Computed values

[r2SCAN+rVV10//rev-vdW-DF2] the reaction SiCl2F2* → SiCl2F* + F* on Si-terminated NiSi2(111) (remark: the same calculation in rev-vdW-DF2 missed its lab check; DFT didn't follow the whole path): Ea from the adsorbed reactant = 1.07 eV, transition-state energy relative to the gas-phase reactant = 0.72 eV
[HSE06 on r2SCAN+rVV10 geometries] Pca2₁ Hf₀.₅Zr₀.₅O₂ with 6.25% Ni on cation sites, compensated by vacancies on 3.12% of O sites, stress-free, one quasi-random Hf15Zr15Ni2O62 cell, lowest unconstrained path found for polarization reversal in 32 formula units (remark: not checked against measurements; an electronic state is unsure): ferroelectric switching barrier = 26.8 meV per formula unit
[DD-PBE0 on HSE06 geometries] wurtzite GaN (P63mc), Mn on Ga's site, charge -1, spin 5/2, about C3v symmetry, nucleus: N with 4 Ga at 1.95 to 1.96 Å, 3.23 Å from the atom with the most spin: isotropic ¹⁴N hfcc = 0.61 MHz, ¹⁴N dipolar HFCC A_dip (A∥ = A_iso + 2A_dip) = 0.19 MHz, ¹⁴N nuclear quadrupole coupling constant = 0.06 MHz, net unpaired spin inside the atomic Voronoi polyhedron = 0.009 electrons
[HSE06 ΔSCF on r2SCAN+rVV10 geometries] bare, unpassivated amorphous InGaZnO₄, C atom (in C6H15O3Si; bonded to 3 H and C; one of 3 alike) of reacted Si(OEt)4 (split into C6H15O3Si (on O and Zn) and C2H5O (on Zn)), coverage 0.86 per nm² (remark: not checked against measurements; one small patch, and a learned potential made the glass; other products may be lower): core-level C 1s binding-energy shift (relative to C bonded to 3 H and C in gaseous Si(OEt)4) = 0.09 eV
[r2SCAN+rVV10] SiO₂(101) (α-cristobalite, single SiOH: 4.9 nm⁻²), F atom (in C2F4; bonded to C; one of 4 alike) of reacted C2F4 (turned into C2HF4O (with OH from the slab, on Si)), coverage 0.61 per nm² (remark: other products may be lower): F-C bond distance = 1.37 Å, height along the surface normal, measured from the adsorbate-free slab's topmost heavy atom = 0.6 Å
[optB88-vdW//rev-vdW-DF2] AlI adsorbed on Al/Sc-terminated Al3Sc(111) (remark: the same calculation in rev-vdW-DF2 missed its lab check on binding energies): harmonic Gibbs free energy of adsorption at 10 Pa and 200 °C = -0.84 eV, harmonic Gibbs free energy of adsorption at 10 Pa and 300 °C = -0.59 eV, harmonic Gibbs free energy of adsorption at 10 Pa and 400 °C = -0.35 eV
[r2SCAN+rVV10] a free-standing (0001) film of 4 cation layers cut from wurtzite (P63mc) ZnO, 2×2 cell, with 1 × (O²⁻ added on the positive face and O²⁻ taken off on the negative face) per 36 Å² cell (remark: not checked against measurements; the k-mesh can miss a band edge): EA (bulk band edge, positive polar face) = 5.55 eV, bulk-referenced electron affinity (negative polarization face) = 5.59 eV
[DD-RSH-CAM] C-type Y₂O₃, Ba-for-Y substitution (BaY), on the 8a site with 6 O neighbours at a mean 2.28 Å (remark: a charge may not be stable; this method missed its lab check on levels): emission FWHM at 300 K for electron capture in charge state 0 = 0.70 eV
[DFT (LDA)] Ga/F co-doped SrTiO₃ perovskite (1 Ga replacing Ti and 1 F replacing O per 8 f.u.), lowest arrangement found, stress-free, space group Pm, pseudocubic axes a ≤ b ≤ c, single domain at 0 K and fixed strain (remark: the same calculation in r2SCAN+rVV10 missed its lab check; the cell is polar, so this may be a frozen ferroelectric's response; omits the quantum motion that keeps real SrTiO3 non-polar): dielectric constant along c between fields of ±1 MV/cm = 117, ΔPc at 1 MV/cm = 10.26 μC/cm², energy storage density at 1 MV/cm along c = 4.50 J/cm³
[B3LYP-D4/C-PCM] the first intermediate in the aqueous cleavage of the Ge-Ge bond of GeH(GeH3)F-GeH3 (a cluster model of germanium) by F⁻, 3 further explicit waters, etchant at 1 mol/L, associative path; at this point: adduct: r(Ge–Ge_leaving) = 2.433 Å
[DFT-r2SCAN] Si-I, pair made of Sn on a lattice site and an interstitial N atom (Sn_{Si}–Nᵢ), in its lowest form at each charge (remark: one charge would lose its carrier to a band): ε(0/−) − Ev = 0.80 eV, pressure coefficient of the (0/-1) transition level relative to the valence band maximum = -18 meV/GPa, pressure dependence of the (0/-1) level depth below EC, d(EC − ET)/dP = 0 meV/GPa
[TASK on r2SCAN geometries] 3C-SiC (space group F-43m) doped with 1.5×10²¹ cm⁻³ P occupying 3.12% of the Si sites, periodic array of neutral dopants, at the undoped r2SCAN lattice, no spin-orbit coupling (remark: not checked against measurements): EF − EC (rigid-band approximation, undoped host at the same electron concentration) = 0.688 eV, DOS(EF) of the pristine host under equivalent rigid-band electron doping = 3.7e+21 per eV per cm³